First-principles data

Formula  Symmetry  Method  Formation energy per atom [eV per atom]
GaV<sub>8</sub>C<sub>4</sub>  No. 12  DFT (r2SCAN)  -0.54